- dissociation of gaseous MoCl2(OH) into MoCl2 and OH: r2SCAN-D4//ωB97X-D3(BJ) (remark: not checked against measurements) BDE(0 K) 4.27 eV